Calculated properties

Within DFT-HSE06, a neutral At_Ag center in Ca2AgO6At (space group R3, #146) (40-atom cell, chemical potentials of the pure elements) (remark: doubtful: it includes the strain energy of another functional's geometry) is found to have a formation energy of -0.83 eV.